Calculated properties

The reaction Si-O + CH3OH → Si-OCH3 + H-O of one molecule with one Si-O bond in amorphous SiOCN with 11% H (modelled as Si40O40N18C10H14) (at one 1.6 Å bond picked as typical, with the attacked Si bonded to 3 O and 1 C, and the leaving O to 2 Si at an angle of 120° to the bond, before the molecule comes) was studied in r2SCAN+rVV10 (remark: the glass is a bond-switching model), where its Bader charge of the attacked Si equals 3.14 e and its Bader charge of the leaving O equals -1.64 e.